{"compound": "ZnHfN2", "space_group": "R-3m", "method": "RPA@r2SCAN", "energy relative to the P3m1 structure [meV/atom]": 139.7}
{"compound": "CuPt-ordered In0.5Ga0.5As", "space_group": "R3m", "method": "vdW-DF3-opt1", "remark": "doubtful: it includes the strain energy of another functional's geometry", "energy relative to the P3m1 structure [meV/atom]": -11.74}
{"compound": "ordered MgSe0.5Te0.5", "space_group": "R3m", "method": "GGA-PBEsol", "energy relative to the P3m1 structure [meV/atom]": 4.61}